Q: What does r2SCAN give for Sr2EuNbO6 (P21/c, no. 14)?
A: The energy above the convex hull is 0.0 meV/atom, the cohesive energy (E_coh) is 6.11 eV per atom and the calculated density is 5.94 g cm⁻³.

Task: estimate the r2SCAN result for CoPt (C2/m).
Answer: mean Co Bader volume 10.1 Å³ and mean Pt Bader volume 16.4 Å³

Q: What does r2SCAN give for KNaPa2S5 (I4/mcm, no. 140)?
A: The local magnetic moment on Pa is 0.80 μB.

Task: estimate the r2SCAN result for La3CoGe3 (C2/m, no. 12).
Answer: germanium 4s occupation number per atom 1.4, DOS-weighted average of E − EF over occupied Ge 4s states -8.30 eV, germanium 4p occupation number per atom 2.9 and DOS-weighted average of E − EF over occupied Ge 4p states -2.28 eV